Simulation summary

r2SCAN+SOC gives valence-band holes in monoclinic BiInAl2S6 (space group C2/c, #15) a thermopower S with 1e+18 carriers/cm³ at 600 K of 615 uV/K, a thermopower S with 1e+19 carriers/cm³ at 600 K of 418 uV/K, a thermopower S with 1e+20 carriers/cm³ at 600 K of 227 uV/K and a thermopower S with 1e+21 carriers/cm³ at 600 K of 77 uV/K. HSE06+SOC gives electrons in HfGeO4 (space group I41/amd) a thermopower S with 1e+18 carriers/cm³ at 600 K of -488 uV/K, a thermopower S with 1e+19 carriers/cm³ at 600 K of -293 uV/K and a thermopower S with 1e+20 carriers/cm³ at 600 K of -121 uV/K. HSE06+SOC gives negative charge carriers (e⁻) in tetragonal CuAlOSe (space group P4/nmm, #129) a thermopower S with 1e+18 carriers/cm³ at 600 K of 65 uV/K, a thermopower S with 1e+19 carriers/cm³ at 600 K of 64 uV/K, a thermopower S with 1e+20 carriers/cm³ at 600 K of 53 uV/K and a thermopower S with 1e+21 carriers/cm³ at 600 K of -46 uV/K. HSE06+SOC predicts that holes in Ca2HfO4 (space group Pbam) has a thermopower S with 1e+18 carriers/cm³ at 600 K of 756 uV/K, a thermopower S with 1e+19 carriers/cm³ at 600 K of 558 uV/K, a thermopower S with 1e+20 carriers/cm³ at 600 K of 361 uV/K and a thermopower S with 1e+21 carriers/cm³ at 600 K of 172 uV/K.